DFT results

1. CsSrSbBr6 (P312), (11-20) slab, 3.8-Å-thick slab: vdW-DF2 (remark: doubtful: the cells may differ in a second way, such as a distortion that only some of them made, so their differences needn't come from the stated change) calculated Eg^dir 2.259 eV